Calculated properties

We ran PET-OMat-S (machine-learned potential) on tetragonal ordered MgS0.5Te0.25Se0.25 [P-4m2, #115] and found that its E_form is -1.21 eV/atom. We ran r2SCAN+rVV10 on rhombohedral InGa4P2Bi3 [R3m, #160] (remark: doubtful: it includes the strain energy of another functional's geometry) and found that its E_form is -0.08 eV/atom. When Rb4HfPtBr12 [P-3m1] is calculated with LAK (remark: doubtful: it includes the strain energy of another functional's geometry), the E_form is -1.66 eV/atom. When rhombohedral PtCu4Al2 [R3m, #160] is calculated with TPSS (remark: doubtful: it includes the strain energy of another functional's geometry), the E_form is -0.06 eV/atom. When tetragonal TaIrAl2 [I-4m2, #119] is calculated with PBEsol, the E_form is -0.43 eV/atom. When monoclinic ReMn2Cu3Al6 [C2/m, #12] is calculated with PBE, the E_form is -0.22 eV/atom. We ran SevenNet-0 (machine-learned potential) on rhombohedral ordered CsCdBr1.5Cl1.5 [R-3m, #166] and found that its E_form is -1.46 eV/atom. We ran r2SCAN+rVV10 on trigonal CdIn2HfO4 [P-3m1, #164] and found that its E_form is -1.82 eV/atom. When monoclinic ordered GaP0.75As0.25 [Cm, #8] is calculated with PBEsol, the E_form is -0.38 eV/atom. We ran r2SCAN on rhombohedral ordered InP0.2Sb0.8 [R3m, #160] (remark: doubtful: it includes the strain energy of another functional's geometry) and found that its E_form is -0.23 eV/atom. We ran TPSS on HFeS2 [Pnnm] (remark: doubtful: it includes the strain energy of another functional's geometry) and found that its E_form is -0.19 eV/atom. When monoclinic ordered YTa0.5Nb0.5O4 [C2, #5] is calculated with SevenNet-l3i5 (machine-learned potential), the E_form is -3.17 eV/atom. We ran rSCAN on hexagonal Zn2In2O5 [P63/mmc, #194] (remark: doubtful: it includes the strain energy of another functional's geometry) and found that its E_form is -1.65 eV/atom. We ran PBEsol on orthorhombic Ti2TaVS8 [Cmm2, #35] and found that its E_form is -1.09 eV/atom. We ran PBEsol on monoclinic Ti4AlSiC2 [Pm, #6] and found that its E_form is -0.65 eV/atom. When W2NbSi6 [Fmmm] is calculated with PBE, the E_form is -0.38 eV/atom. We ran MACE-MPA-0 (machine-learned potential) on rhombohedral ordered Cd0.6Zn0.4O [R-3m, #166] and found that its E_form is -1.23 eV/atom. When In4Ga3Sb7 [R3m] is calculated with PBE, the E_form is -0.12 eV/atom. We ran r2SCAN on 4H-SiC [P63mc] (remark: doubtful: it includes the strain energy of another functional's geometry) and found that its E_form is -0.36 eV/atom. In the lab, it shows a formation enthalpy of -66.6 kJ/mol (4H). When tetragonal Fe2Co2Ni3 [I4mm, #107] is calculated with LDA (remark: doubtful: it includes the strain energy of another functional's geometry), the E_form is 0.05 eV/atom. We ran LDA on hexagonal SnO [P63mc, #186] (remark: doubtful: it includes the strain energy of another functional's geometry) and found that its E_form is -1.11 eV/atom. In the lab, SnO (P4/nmm) shows a formation enthalpy of -286 kJ/mol (298 K). When hexagonal ZrMoN2 [P-6m2, #187] is calculated with PBE, the E_form is -0.89 eV/atom. When hexagonal MoNbS4 [P-6m2, #187] is calculated with LDA, the E_form is -1.33 eV/atom. We ran SevenNet-l3i5 (machine-learned potential) on orthorhombic LuYZrTa [Pmm2, #25] and found that its E_form is 0.25 eV/atom.